When the etch step (*O)3SiF + HF(g) → (*O)2SiF2 + *OH (HF breaking the Si-O back bond) on SiO2 (amorphous, free surface OH: 1.4 nm⁻²) (central Si with r(Si–F) = 1.58 Å and r(Si–O) = 1.63, 1.63, 1.65 Å before reaction, scissile bond 1.65 Å, A_cell = 1.45 nm²) is calculated with r²SCAN+rVV10 (remark: one patch of a glass that a learned potential made; one site of one small amorphous model; other bonds change too; the surface is metastable, as it has a lower form; charges from the smooth valence density), the q_Bader(TS) summed over the atoms from the gas is -0.10 e and the net charge of the gas-derived atoms from Bader analysis of the adsorbed product state is -0.13 e.
When interstitial F in ZnInGaO4 [R3m] is calculated with r²SCAN with HSE06 band edges + a polaron self-interaction correction (remark: a lower state may be missing), the zero-phonon energy for electron capture at a centre of charge 0 is 1.99 eV, the lattice relaxation energy for electron capture by the 0 charge state is 0.98 eV, the average phonon energy ⟨ħω⟩ for electron trapping at a defect of charge 0 is 53 meV, the S (Huang–Rhys, lower bound) for e⁻ capture at q = 0 is 18.5, the classical electron capture barrier ΔEb (initial charge 0) is 0.26 eV and the photoluminescence linewidth at room temperature for recombination of a conduction-band electron with the defect in charge state 0 is 0.61 eV.